Computed values

Within DFT-r2SCAN, Sr$_{11}$Pb$_{4}$Ti$_{10}$O$_{35}$ [P1, #1] is found to have a magnetic moment of 0.00 μB per atom.